First-principles data

DFT-HSE06 run on HfO2 (space group Pca21), Sc on Hf's site next to Sr on Hf's site finished: metastable (−2/−1) level relative to the valence band maximum = 1.75 eV, metastable (−2/−1) level's depth below the conduction band minimum = 4.33 eV, metastable (−3/−2) level relative to the valence band maximum = 1.48 eV, metastable (−3/−2) level's depth below the conduction band minimum = 4.61 eV